{"compound": "ordered Ba₀.₅Sr₀.₅Zn₂", "space_group": "Imm2", "method": "DFT-r2SCAN", "wavelength (dip in reflectance) [nm]": 720, "reflectance (dip in reflectance) [%]": 52}
{"compound": "FeNi₂Rh", "space_group": "P4/mmm", "method": "DFT-r2SCAN", "calculated band gap [eV]": 0.00}
{"compound": "ScZrN", "space_group": "P6̄m2", "method": "DFT-r2SCAN", "states at the Fermi level [per eV per atom]": 0.31}
{"compound": "SrCuSi₃", "space_group": "I4mm", "method": "DFT-r2SCAN", "electrons per atom (filled shells, Cu 3d)": 9.7, "band centre from the Fermi level (filled shells, Cu 3d) [eV]": -4.09, "electrons per atom (filled shells, Si 3p)": 3.0, "band centre from the Fermi level (filled shells, Si 3p) [eV]": -3.85}
{"compound": "C₇H₁₃O₈N", "space_group": "P1", "method": "r²SCAN+rVV10 shifted to the HSE06 gap", "onset of direct absorption at 1 per μm [eV]": 6.43, "calculated onset above band gap [eV]": 0.02, "onset of direct absorption at 10 per μm [eV]": 7.26, "direct absorption at 589 nm [per μm]": 0.00, "efficiency of an ideal solar cell 0.5 μm thick by direct absorption [%]": 0.0}
{"compound": "NiPt₂", "space_group": "Pnma", "method": "DFT-r2SCAN", "calculated band gap with spin-orbit coupling [eV]": 0.00}
{"compound": "RbCoNpSe3", "space_group": "P21/m", "method": "r²SCAN+rVV10", "formation energy [eV/atom]": -1.27}
{"compound": "scheelite-type YAsO4", "space_group": "I41/a", "method": "r²SCAN + spin-orbit coupling", "valence spin splitting [meV]": 0.00, "valence spin splitting coefficient α [eV Å]": 0.00, "conduction spin splitting [meV]": 0.00, "conduction spin splitting coefficient α [eV Å]": 0.00}